Calculated properties

ferroelectric Pca2_1 Hf0.5Zr0.5O2(001) film sandwiched between W(110) electrodes under short-circuit conditions, 8 cation planes thick, ordered alloy, at -1% biaxial strain, bcc W strained to fit the film, abrupt single-domain model, polarization counted from cubic fluorite, at the interface that the polarization points away from; r²SCAN+rVV10 (remark: not checked against measurements); areal density of contacts from the film's O to the electrode's W: 19.3 per nm²; shortest length of contacts from the film's O to the electrode's W: 2.07 Å; mean length of contacts from the film's O to the electrode's W: 2.17 Å; areal density of contacts from the film's Zr to the electrode's W: 14.2 per nm²; shortest length of contacts from the film's Zr to the electrode's W: 2.95 Å; mean length of contacts from the film's Zr to the electrode's W: 3.42 Å